Hg2Mg4S2Te3Se (space group Cm, #8) by PET-OMat-S+D3(BJ) (machine-learned potential) → ΔE_f -0.76 eV atom⁻¹
Au3Sc3S3Te2Se (space group Cm) by LDA (remark: doubtful: it includes the strain energy of another functional's geometry) → ΔE_f -0.98 eV atom⁻¹
GdCoGe3 (space group I4mm, #107) by HSE06 → ΔE_f -0.44 eV atom⁻¹
TaMo3S8 (space group Imm2, #44) by rVV10 → ΔE_f -1.01 eV atom⁻¹
CoNi2Ag3In6 (space group Pm) by HSE06 (remark: doubtful: it includes the strain energy of another functional's geometry) → ΔE_f 0.01 eV atom⁻¹
Mg2La2Sb2As (space group I4/mmm) by LDA → ΔE_f -0.80 eV atom⁻¹
Ce2STeH2 (space group P-3m1) by r²SCAN → ΔE_f -1.47 eV atom⁻¹
Pd3Al (space group Cmmm) by RPA@PBEsol (remark: doubtful: it includes the strain energy of another functional's geometry) → ΔE_f -0.59 eV atom⁻¹
Co5Pd (space group P-3m1, #164) by WC (remark: doubtful: it includes the strain energy of another functional's geometry) → ΔE_f 0.09 eV atom⁻¹
MgHg3S2Se2 (space group R3m) by r²SCAN → ΔE_f -0.53 eV atom⁻¹
Ba8Cu3Ag3Zn2 (space group P1, #1) by GGA-PBEsol → ΔE_f -0.11 eV atom⁻¹
In7AlAs2Sb6 (space group Pm) by GGA-PBEsol → ΔE_f -0.10 eV atom⁻¹
PbAg2SnS4 (space group I222, #23) by HSE06 → ΔE_f -0.34 eV atom⁻¹
RbLiIrCl6 (space group P312, #149) by GGA-PBEsol → ΔE_f -1.17 eV atom⁻¹
CdN6 (space group P21/c) by rev-vdW-DF2 → ΔE_f 0.42 eV atom⁻¹; vs measured: CdN6 (Pbca): formation enthalpy = 108 kcal/mol, or 0.669 eV/atom (298 K)
TaNb3Ni2Si4 (space group Cm, #8) by LDA (remark: doubtful: it includes the strain energy of another functional's geometry) → ΔE_f -0.77 eV atom⁻¹